Calculated properties

We ran rev-vdW-DF2 on SiF2(CH3)2(ads) → SiF(CH3)2(ads) + F(ads) on the Mo(110) surface (remark: not checked against measurements) and found that its reaction energy for separately adsorbed reactants and products is -0.55 eV.

We ran optB88-vdW//rev-vdW-DF2 on the reaction H2* + F* → HF* + H* on Ru(0001) (remark: not checked against measurements) and found that its reaction energy for separately adsorbed reactants and products is 0.11 eV.

We ran r2SCAN+rVV10//rev-vdW-DF2 on H2(ads) + Cl(ads) → HCl(ads) + H(ads) on Al-terminated Al3Ta(110) (remark: not checked against measurements) and found that its reaction energy for separately adsorbed reactants and products is 1.48 eV.

When the reaction MoOCl4 → MoOCl3* + Cl* on clean cobalt (0001) surface (simulation cell cross-section 0.84 nm²) is calculated with r2SCAN+rVV10 (remark: not checked against measurements), the ΔE_rxn (separated reactants → adsorbed products, surface annealed) is -4.83 eV.

When the reaction [C2H3O2]* + Ru(dmpd)2 → dmpd* + [C2H3O2]Ru(dmpd) (Ru(dmpd)2 = bis(2,4-dimethylpentadienyl)ruthenium) at a full inhibitor layer of acetic acid (bound by AcOH + OH* → C2H3O2* + H2O; 3.4 per nm²) on amorphous SiO2 surface with an OH density of 4.1 nm⁻² (simulation cell cross-section 1.45 nm²) is calculated with optB88-vdW//r2SCAN+rVV10 (remark: not checked against measurements; one patch of a glass that a learned potential made; the slab has a lower form), the reaction energy between isolated reactants and isolated products is 1.54 eV.

We ran rev-vdW-DF2//r2SCAN+rVV10 on the etch step *OH + *OH → *O + H2O(g) (H2O forming from OH and a neighbouring OH; once the site has reacted with 2 HF) on tetragonal SrTiO3(001) exposing a bare TiO2 surface plane (1.21 nm^2 surface supercell) (remark: not checked against measurements; the initial surface may have a lower form) and found that its ΔE_r for forming the separated products is 1.09 eV and its energy of reaction to the adsorbed products, desorption energy not included is 0.68 eV.

When the reaction GeH3* → GeH2* + H* (decomposition of an adsorbed fragment; the group's H moves to a surface Ge atom that is bonded to its site, and its Ge atom bonds to a surface Ge atom that is bonded to its site) at neighbouring atoms of two dimers in one row (Ge-GeH3 and Ge-H) on otherwise clean Ge(001)-(2×1) surface (periodic surface cell, 2.56 nm²) is calculated with HSE06-D3(BJ)//r2SCAN+rVV10 (remark: not checked against measurements), the ΔE_rxn, product at the best site found is -0.32 eV.

When the reaction [C4H7O]* + MoOCl4 → Cl* + [C4H7O]MoOCl3* at a full inhibitor layer of butanal (bound by butanal → C4H7O* + ½ H2; 4.0 per nm²) on clean tungsten (110) surface (simulation cell cross-section 1.48 nm²) is calculated with r2SCAN+rVV10 (remark: not checked against measurements), the ΔE, separated reactants → adsorbed products is -1.98 eV.

When the reaction Al(CH3CH(CH3)O)(N(CH3)2)2* → Al(CH3CH(CH3)O)(N(CH3)2)* + N(CH3)2* on Al-terminated Al3Ti(110) is calculated with optB88-vdW//rev-vdW-DF2 (remark: this method puts whole depositions too far uphill), the reaction energy for separately adsorbed reactants and products is 0.00 eV.

When AlH3F* → AlH2F* + H* on Al/Rh-terminated RhAl(110) is calculated with RPBE//rev-vdW-DF2 (remark: this method puts whole depositions too far uphill), the reaction energy for separately adsorbed reactants and products is -0.40 eV.

We ran RPBE//rev-vdW-DF2 on cleavage of acac* into CH3CCHC(CH3)O* and O* on Al/Ni-terminated NiAl(110) (acac: acetylacetonate) (remark: not checked against measurements) and found that its reaction energy for separately adsorbed reactants and products is 0.70 eV.

We ran r2SCAN+rVV10//rev-vdW-DF2 on CH3C(CH2)CH3(ads) → CH3C(CH)CH3(ads) + H(ads) on the Rh(111) surface (remark: not checked against measurements; the slab's lower magnetic state isn't used) and found that its reaction energy for separately adsorbed reactants and products is -0.21 eV.